First-principles data

Q: What does rev-vdW-DF2//r²SCAN+rVV10 give for the reaction C3H9Si* + H2O → C3H10OSi + H* at a full inhibitor layer of (dimethylamino)trimethylsilane (bound by SiMe3(NMe2) + H* → SiC3H9* + C2H7N; 2.5 per nm²) on amorphous HfO2 with 6.7 OH per nm² (1.19 nm² cell) (remark: r2SCAN+rVV10 missed its lab check on layers' densities and losses; a higher saddle may lie on the way; one patch of a glass that a learned potential made)?
A: The activation barrier relative to the adsorbed state is 1.71 eV and the TS energy relative to separated reactants is 0.86 eV.